Q: What does r²SCAN give for a vanadium-on-Ru substitution in B2 ruthenium aluminide in Pm-3m, No. 221 (1 in 16) (remark: doubtful: the result may have an error that comes from the set-up or the analysis)?
A: The mean distance from the doped site to its 8 nearest neighbours is 2.657 Å.